DFT results

## gaseous AsH(NHMe)2⁺, doublet, cation of: bis(methylamino)arsine
ωB97X-D3(BJ) results
lowest Hirshfeld spin population on one methylamido ligand: 0.07
highest Hirshfeld spin population on one methylamido ligand: 0.61